According to r2SCAN+rVV10, Sb2Te3 (space group R-3m) (tetradymite structure, (0001)[2-1-10] shear, other stresses relaxed) has a shortest interatomic distance d(Sb–Te) at the highest stress for pairs that were neighbours before straining of 3 Å and a length of the longest original Sb–Te bond at the stress maximum of 3.17 Å.